First-principles data

PBE+D3(BJ) run on monoclinic SnMg2GeO4 [Pm] finished: formation energy = -1.7 eV/atom
r2SCAN run on monoclinic VNb4Ta3C6N2 [Cm] finished: formation energy = -0.5 eV/atom